Calculated properties

Q: What does r2SCAN with semicore states give for a Ga atom (bonded to 5 O at 1.91 to 1.98 Å) in a-InGaZnO4 (cooling rate 270 K/ps) (non-defective cell, melt-quench realization 5) (remark: such values missed their lab check; a learned potential made the glass)?
A: The C_Q (e²qQ/h) of ⁷¹Ga is 22.3 MHz.